DFT results

Crystal	Space group	Method	Remark	ε(0)
CaAl2S4	I-4	PBEsol	-	10.0
GaYN₂	P3m1	PBEsol	doubtful	14.4